DFT results

| formula | space group | system | functional | remark | E_B(Zn 2p) − E_B(Zn 2p, perfect crystal) [eV] |
|---|---|---|---|---|---|
| IGZO | P2/m, #10 | vacancy-Sn pair (V_O–Sn_Ga), Ga and Zn ordered in rows, charge +1, on the O site with 2 Ga at 1.88 to 2.15 Å and 2 Zn at 1.97 Å, atom: Zn with 4 O at 1.96 to 2.23 Å, 2.0 Å from the defect | HSE06 ΔSCF on r2SCAN geometries | such values missed their lab check, which had only other elements | 0.79 |